α-cristobalite SiO2(101) slab with 4.9 single Si–OH groups per square nanometer of surface, reaction O-Ta(NMe2)4* → O-TaH(NMe2)3* + MeN=CH2 (β-hydride elimination; following O-H* + Ta(NMe2)5 → O-Ta(NMe2)4* + HNMe2; the grafted Ta is bonded to one O of the surface), cell area 1.63 nm²
functional: r2SCAN+rVV10
ΔZPE (reactants → separated products): -0.18 eV

H/Si(111) at a coverage of one H on every top-layer Si atom, etch step (*Si)3SiI + I2(g) → (*Si)2SiI2 + *SiI (I2 breaking the Si-Si back bond), cell area 1.15 nm²
functional: r2SCAN+rVV10
remark: a ligand bridges two atoms, which the equation doesn't show; other bonds change too
change in zero-point energy from the separated reactants to the product: 0.00 eV